Computed values

## PtI2 in Pnnm
r2SCAN results
volumetric mass density: 6.86 g/cc
cohesive energy per atom: 2.91 eV/atom
experiment: PtI2 (P21/c): density 7.65 g/cm³; PtI2 (phase not stated): cohesive energy 2.87 eV per atom (heats of formation)

## Nb2V2C3 in C2/m
r2SCAN results
volumetric mass density: 6.73 g/cc
E_hull (compound itself excluded from the hull): 6 meV per atom
cohesive energy per atom: 7.09 eV/atom
D(EF): 0.50 per eV per atom